## orthorhombic AsO5Sb (space group P212121), substitutional Fe impurity at the Sb site
r²SCAN with HSE06 band edges results
N_unpaired (q = +1): 4
N_unpaired (q = 0): 3
N_unpaired (q = -2): 5

## hexagonal La2O3 (space group P-3m1), complex formed by the La vacancy and a substitutional Hf impurity at the La site
HSE06 hybrid DFT results
remark: Hf_La–v_La(-4) may not be converged
charge-state transition level (-3/-4) referenced to the VBM: 5.18 eV
charge-state transition level (-3/-4) under the CBM: 0.13 eV

## monoclinic B4Ce2Ni5 (110) surface (space group C2/m), terminated by B over Ni
r2SCAN meta-GGA results
vacuum work function: 3.25 eV

## delafossite AgInO2 (space group R-3m), interstitial H, in equilibrium with the phases into which the crystal would decompose
r²SCAN with HSE06 band edges results
defect formation energy E^f for a mid-gap Fermi level: 1.13 eV